Simulation summary

formula & case & functional & remark & s contribution to the local spin moment in the PAW sphere [electrons] & p-electron spin moment of the atom within its PAW sphere [electrons] & net spin of d character in the atom's projector augmented-wave sphere [electrons] \\
\hline
melt-quenched amorphous InGaZnO$_{4}$ (quench rate 3 K/ps) & Zn atom (neighbours O at 1.97, 1.97, 2.07 and 2.14 Å; H at 1.70 Å; nearest metal Zn at 2.87 Å; 1.7 Å from the defect) at interstitial H (charge 0; as H on metal; nearest metals Zn at 1.7 Å, Zn at 1.8 Å, Ga at 2.9 Å, Zn at 3.4 Å and Zn at 3.5 Å) & LAK on r2SCAN geometries & a learned potential made the glass; this form is never the stable one in HSE06 & -0.010 & 0.010 & 0.079 \\